Computed values

Calculations on Mg2MoWN4 (magnesium molybdenum tungsten nitride) (C2/m) with SevenNet-0 (machine-learned potential) yield a G_VRH of 74.51 GPa, an E_Hill of 204.2 GPa, a highest zone-center phonon frequency of the computed cell of 763.9 cm⁻¹, a MgMoN2–MgWN2 mixing energy (P63/mmc endmembers as reference) of -0.639 meV/atom, a ν_VRH of 0.370 and a polycrystalline longitudinal sound velocity of 6.686 km s⁻¹.